Calculated properties

ordered In₀.₄Ga₀.₆P₀.₂As₀.₈ (R3m) by HSE06 hybrid DFT → volume 24.6 Å³/atom